{"compound": "model 4 of SiO2 on polar 4H-SiC surfaces", "system": "added O atom (bonded to 1 H at 0.96 Å and 1 C at 1.40 Å with an angle of 110°; 0.5 Å into the amorphous SiO2 from the interface at the Si face (0001) of 4H-SiC) at a regular C-C bond with added O (charge 0; 0.5 Å into the 4H-SiC from the interface at the Si face (0001) of 4H-SiC) in a stack", "method": "hybrid DFT (HSE06)", "remark": "one small model of the interface; a bond of the stack has broken; the named bond stays whole, and another breaks", "intrinsic-atomic-orbital (IAO) charge of O (ground state) [e]": -0.55}
{"compound": "SiO2 on Si3N4", "system": "O atom (bonded to 2 Si at 1.61 to 1.67 Å with an angle of 126°; 2.4 Å from the defect's centre; 0.8 Å into the amorphous Si3N4 from the interface) at a Si dangling bond (backed by two N and one O) with added Br (charge 0; 0.2 Å into the amorphous SiO2 from the interface) in a stack", "method": "hybrid DFT (HSE06)", "remark": "one small model of the interface", "intrinsic-atomic-orbital (IAO) charge of O (ground state) [e]": -0.89}
{"compound": "SiO2 on (111) silicon", "system": "O atom (bonded to 2 Si at 1.63 to 1.64 Å with an angle of 150°; 0.0 Å from the defect's centre; 4.2 Å into the amorphous SiO2 from the interface) at an O dangling bond (backed by one Si) (charge 0; spin moment 1 μB; 4.2 Å into the amorphous SiO2 from the interface) in a stack", "method": "hybrid DFT (HSE06)", "remark": "one small model of the interface; atoms move off their sites; the defect has rebonded away from its first site", "intrinsic-atomic-orbital (IAO) charge of O (ground state) [e]": -0.92}
{"compound": "all-amorphous Al2O3-on-InGaZnO4 stack", "system": "O atom (bonded to 1 S at 1.61 Å and 2 Ga at 1.96 to 2.05 Å; bonded to the added S; 2.5 Å into the amorphous InGaZnO4 from the interface) at an O vacancy with added S (charge +6; 2.3 Å into the amorphous InGaZnO4 from the interface) in a stack", "method": "hybrid DFT (HSE06)", "remark": "one small model of the interface; includes a wider rearrangement of the stack; an unsure alignment; atoms move off their sites; the passivant doesn't stay bonded at the defect", "intrinsic-atomic-orbital (IAO) charge of O (ground state) [e]": -0.71}
{"compound": "HfO2/SiO2 gate stack on Si(001)", "system": "O atom (bonded to 1 Si at 1.66 Å and 2 Hf at 2.14 to 2.44 Å; 1.7 Å from the defect's centre; 0.4 Å into the amorphous HfO2 from the SiO2/HfO2 interface nearest the channel's upper face) at an O vacancy (charge 0; 0.1 Å into the amorphous HfO2 from the SiO2/HfO2 interface nearest the channel's upper face) in a stack", "method": "hybrid DFT (HSE06)", "remark": "one small model of the interface; includes a wider rearrangement of the stack; atoms move off their sites", "intrinsic-atomic-orbital (IAO) charge of O (ground state) [e]": -0.89}
{"compound": "Si0.75Ge0.25(001)/SiO2 heterostructure with the Si0.75Ge0.25 epitaxially strained to Si", "system": "O atom (bonded to 2 Si at 1.60 to 1.64 Å with an angle of 150°; 3.0 Å from the defect's centre; 4.2 Å into the amorphous SiO2 from the interface) at interstitial H (charge -1; 4.5 Å into the amorphous SiO2 from the interface) in a stack", "method": "hybrid DFT (HSE06)", "remark": "one small model of the interface; the alloy is an ordered stand-in", "intrinsic-atomic-orbital (IAO) charge of O (ground state) [e]": -0.93}
{"compound": "all-amorphous Al2O3-on-SiO2 stack", "system": "O atom (bonded to 1 H at 1.01 Å and 2 Al at 1.75 to 1.85 Å; bonded to the added H; 2.3 Å into the amorphous Al2O3 from the interface) at an O vacancy with added 2 H (charge +4; 2.0 Å into the amorphous Al2O3 from the interface) in a stack", "method": "hybrid DFT (HSE06)", "remark": "one small model of the interface; includes a wider rearrangement of the stack; an unsure alignment; atoms move off their sites; the passivant doesn't stay bonded at the defect", "intrinsic-atomic-orbital (IAO) charge of O (ground state) [e]": -0.79}